{"compound": "Nb₆CoRh", "space_group": "Pm3̄, No. 200", "method": "MACE-MPA-0 (machine-learned potential)", "B_0 [GPa]": 198}